Calculated properties

Within r2SCAN, CsIrTe2 (R-3m) is found to have a lattice constant a of 4.160 Å, a lattice constant c of 24.82 Å, a density of 7.771 g/cm³, a mean distance to the nearest neighbour of 2.971 Å, a shortest distance from Ir to its first shell of neighbours of 2.713 Å and a longest distance from Ir to its first shell of neighbours of 2.713 Å.
Li3NbSe2Te2 (Cmm2) was studied in HSE06, where its lattice constant a equals 8.812 Å, its lattice constant b equals 9.454 Å, its lattice constant c equals 6.464 Å, its density equals 3.249 g/cm³ and its mean distance to the nearest neighbour equals 2.526 Å.
Sc2InAl2N5 (R-3m, #166) was studied in r2SCAN, where its lattice constant a equals 3.085 Å, its lattice constant c equals 37.90 Å, its density equals 5.243 g/cm³, its mean distance to the nearest neighbour equals 2.154 Å, its shortest distance from Sc to its first shell of neighbours equals 2.219 Å and its longest distance from Sc to its first shell of neighbours equals 2.219 Å.
Within r2SCAN, TiCo2Pt (P4/mmm, #123) ((001) biaxial strain, ε = -2.25%) (remark: doubtful) is found to have a lattice constant a of 3.610 Å, a lattice constant c of 3.880 Å, a density of 11.85 g/cm³, a mean distance to the nearest neighbour of 2.553 Å, a shortest distance from Co to its first shell of neighbours of 2.553 Å and a longest distance from Co to its first shell of neighbours of 2.650 Å.
BiSeBr (P21/m) was studied in HSE06+D3, where its lattice constant a equals 7.044 Å, its lattice constant b equals 4.142 Å, its lattice constant c equals 7.325 Å, its density equals 6.109 g/cm³, its mean distance to the nearest neighbour equals 2.889 Å and its β of the conventional cell equals 110.7 °. Experimentally, BiSeBr (Pnma) has a density of 6.94 g/cm³ (298 K, X-ray).
Within r2SCAN, zincblende CdO is found to have a lattice constant a of 5.094 Å, a density of 6.452 g/cm³, a mean distance to the nearest neighbour of 2.206 Å, a shortest distance from Cd to its first shell of neighbours of 2.206 Å and a longest distance from Cd to its first shell of neighbours of 2.206 Å. When CdO (rock-salt, Fm-3m) is measured, the density is 8.15 g/cm³.
Within r2SCAN, Hf2N2S (P-3m1) (at 4 GPa) is found to have a lattice constant a of 3.547 Å, a lattice constant c of 6.343 Å, a density of 10.02 g/cm³, a mean distance to the nearest neighbour of 2.232 Å, a shortest distance from S to its first shell of neighbours of 2.776 Å and a longest distance from S to its first shell of neighbours of 3.092 Å.
Within HSE06, CsCuCdS2 (Cmme, #67) is found to have a lattice constant a of 6.669 Å, a lattice constant b of 14.36 Å, a lattice constant c of 5.867 Å, a density of 4.410 g/cm³, a mean distance to the nearest neighbour of 2.529 Å and a mean distance from Cs to its 18 nearest neighbours of 4.045 Å.